At the r2SCAN meta-GGA level, interstitial O next to a vacancy of Al in Al2Y (Fd-3m) shows a defect relaxation volume (192-site supercell) of 2.9 Å^3, a nearest defect atom–Al distance of 1.80 Å, a separation between the O defect and the vacancy center of 1.75 Å and a Bader charge of the O defect atom of -1.58 e.

According to LDA on r²SCAN+rVV10 geometries, a free-standing ($\bar{1}$11) slab of monoclinic (P21/c) Hf$_{0.5}$Zr$_{0.5}$O$_{2}$ with 6 cation layers (Hf and Zr in alternate planes, with 2 H2O taken up on each face, doped with 2 N for O and 1 O vacancy per 44 Å² cell, dopants in the second cation layer at the face with the higher vacuum level before doping) (remark: not checked against measurements) has a nitrogen incorporation energy with uptake of NH$_{3}$ and release of H$_{2}$O of 3.106 eV per N.

At the harmonic transition-state theory on r²SCAN+rVV10//rev-vdW-DF2 level, the reaction H$_{2}$O* + O* → 2 OH* on Ir(211) precovered with 9.1 O per nm² (1.09 nm² cell) (remark: the same calculation in rev-vdW-DF2 missed its lab check on clean surfaces' barriers; the layer rearranges into a higher form than its reference, and a lower one may exist; the layer has a lower arrangement that the search missed; the search may have missed a lower arrangement of the layer) shows a lg(k$_{f}$/s⁻¹) at 200 °C, site-normalised, unit coverages of 11.2, a lg(k$_{f}$/s⁻¹) at 300 °C, site-normalised, unit coverages of 11.5, a lg(k$_{f}$/s⁻¹) at 400 °C, site-normalised, unit coverages of 11.7 and a log10 of the site-normalized backward rate constant in s⁻¹ at unit coverages, 300 °C of 12.0.

At the harmonic transition-state theory on r²SCAN+rVV10//rev-vdW-DF2 level, the reaction Co(iPr-amd)2* → Co(CH3CH(CH2)NC(CH3)NCH(CH3)CH3)(iPr-amd)* + H* on Co/Si-terminated CoSi(100) precovered with 5.1 Cl per nm² (1.56 nm² cell, iPr-amd: N,N'-diisopropylacetamidinate) (remark: the same calculation in rev-vdW-DF2 missed its lab check on clean surfaces' barriers; the energy of spin polarization is rev-vdW-DF2's; includes a transfer of charge that depends on the cell, and is probably overstated; the surface itself rearranges; the layer rearranges into a higher form than its reference, and a lower one may exist; the slab's lower magnetic state isn't used; may be too fast, as any rise to the separated fragments isn't counted; may be off by tenths of an eV, from the treatment of spin; may be bound too weakly, as this method favours another spin) shows a base-10 logarithm of the forward reaction rate constant in s⁻¹ at 200 °C of -4.6, a base-10 logarithm of the forward reaction rate constant in s⁻¹ at 300 °C of -2.5 and a base-10 logarithm of the forward reaction rate constant in s⁻¹ at 400 °C of -1.0.